DFT results

monoclinic AuSbTe [C2/c], (110) surface plane, 8.4 Å slab by r²SCAN+rVV10+SOC (remark: doubtful: it includes the strain energy of another functional's geometry) -> surface energy 0.35 J/m²
trigonal Ca2N2Sr [P-3m1], (11-20) surface plane, 7.9 Å slab by r²SCAN+rVV10 -> surface energy 1.19 J/m²
Ti2Sn [I4/mmm], (001) surface, 18.0 Å film by BEEF-vdW -> surface energy 2.65 J/m²
tetragonal CrMnV4 [P4/mmm], (110) surface plane, 8.1 Å slab by r²SCAN+rVV10 -> surface energy 3.37 J/m²
tetragonal Ba2CuN2 [I4/mmm], (100) surface plane, 4.0 Å slab by DFT-HSE06 (remark: doubtful: it includes the strain energy of another functional's geometry) -> surface energy 0.51 J/m²
orthorhombic NbSiZr [Pnma], (010) surface plane, 3.6 Å slab by DFT-PBEsol -> surface energy 2.44 J/m²
tetragonal Mo8Ti [I4/mmm], (100) surface plane, 9.4 Å slab by DFT-HSE06 (remark: doubtful: it includes the strain energy of another functional's geometry) -> surface energy 3.78 J/m²
orthorhombic Ag2S2SnTe [Cmc21], (100) surface plane, 18.4 Å slab by DFT-HSE06 -> surface energy 0.14 J/m²
tetragonal Mn3Ni [I4/mmm], (100) surface plane, 5.2 Å slab by PET-OMat-S (machine-learned potential) -> surface energy 2.48 J/m²
trigonal CNNb2 [P3m1], (11-20) surface plane, 7.7 Å slab by DFT-r2SCAN -> surface energy 2.73 J/m²
rhombohedral Ni2PdSi4 [R-3m], (10-11) surface plane, 12.6 Å slab by DFT-HSE06 (remark: doubtful: it includes the strain energy of another functional's geometry) -> surface energy 1.51 J/m²
monoclinic Co2NbTa [P21/m], (010) surface plane, 3.9 Å slab by DFT-r2SCAN -> surface energy 2.65 J/m²
MnPt6Zn5 [Cmmm], (010) surface, 6.0 Å film by DFT-HSE06 (remark: not the ground state; doubtful: it includes the strain energy of another functional's geometry) -> surface energy 1.63 J/m²
trigonal AlAsGaP [P3m1], (11-20) surface plane, 5.9 Å slab by DFT-HSE06 -> surface energy 0.79 J/m²
tetragonal Cr3Pd2 [I4/mmm], (110) surface plane, 5.9 Å slab by MS-B86bl (remark: doubtful: it includes the strain energy of another functional's geometry) -> surface energy 2.56 J/m²
Rh2ZnSn4 [R-3m], (10-11) surface, 11.1 Å film by r²SCAN-L (remark: doubtful: it includes the strain energy of another functional's geometry) -> surface energy 0.76 J/m²
rutile ruthenium oxide, (110) surface plane, 9.5 Å slab by DFT-HSE06 (remark: doubtful: it includes the strain energy of another functional's geometry) -> surface energy 1.64 J/m²
In3Se2S2 [C2/m], (001) surface, 19.9 Å film by DFT-r2SCAN -> surface energy 0.26 J/m²
orthorhombic Bi2SSe2 [Pnma], (001) surface plane, 5.8 Å slab by DFT-HSE06 -> surface energy 0.28 J/m²
CsRbPdSe2 [Imm2], (010) surface, 15.2 Å film by DFT-PBEsol -> surface energy 0.39 J/m²
monoclinic CoGe4NiRu2 [Cm], (010) surface plane, 9.3 Å slab by DFT-HSE06 (remark: doubtful: it includes the strain energy of another functional's geometry) -> surface energy 1.78 J/m²
rhombohedral In6Sn [R-3], (10-10) surface plane, 8.1 Å slab by DFT-PBEsol -> surface energy 0.38 J/m²
tetragonal Al2CoCuRu2 [P4/mmm], (110) surface plane, 8.2 Å slab by DFT-r2SCAN (remark: doubtful: it includes the strain energy of another functional's geometry) -> surface energy 2.21 J/m²
tetragonal InPtY2 [P4/mmm], (110) surface plane, 7.5 Å slab by rMS-RPBEl (remark: doubtful: it includes the strain energy of another functional's geometry) -> surface energy 0.97 J/m²
SrPdIn [Pnma], (001) surface, 12.7 Å film by vdW-DF3-opt2 (remark: doubtful: it includes the strain energy of another functional's geometry) -> surface energy 0.96 J/m²
monoclinic Br5K2Sb [C2], (001) surface plane, 15.7 Å slab by DFT-PBEsol -> surface energy 0.06 J/m²
tetragonal GePdPt [P4/nmm], (100) surface plane, 7.7 Å slab by DFT-r2SCAN -> surface energy 1.35 J/m²
hexagonal B4CrTa [P6/mmm], (11-20) surface plane, 6.1 Å slab by DFT-PBEsol -> surface energy 2.96 J/m²
orthorhombic GeIrP [Pmn21], (100) surface plane, 10.1 Å slab by PET-OMat-S (machine-learned potential) -> surface energy 1.41 J/m²
rhombohedral Cd2Pb2Se5Sn [R-3m], (100) surface plane, 10.7 Å slab by LAK (remark: doubtful: it includes the strain energy of another functional's geometry) -> surface energy 0.36 J/m²
Mg6CuZn [I4/mmm], (100) surface, 6.6 Å film by DFT-HSE06 (remark: doubtful: it includes the strain energy of another functional's geometry) -> surface energy 0.79 J/m²
hexagonal AsCrPd [P-62m], (10-10) surface plane, 22.4 Å slab by DFT-PBEsol -> surface energy 1.27 J/m²